Ba$_2$GaGeN (#11), (100) surface plane, top layer BaN, then Ba by r²SCAN+rVV10 => Δz of surface Ba (positive away from the slab center) -0.04 angstrom, Δz of surface N (positive away from the slab center) -0.08 angstrom
nisbite (nickel diantimonide), (010) surface plane, top layer Sb, then Ni by r²SCAN => isotropic part of the surface stress tensor (positive for tension) 0.4 N/m
Tl$_2$CoBr$_2$F$_2$ (#12) by r²SCAN+U+rVV10 => hull distance 70 meV atom⁻¹, ρ$_{calc}$ 6.88 g/cc, SOC-corrected formation energy -1.425 eV/atom
Cu2ZnSiTeS3 (Cm), (010) surface, ending in S over Cu, from the bulk band edges by HSE => ionization potential 5.9 eV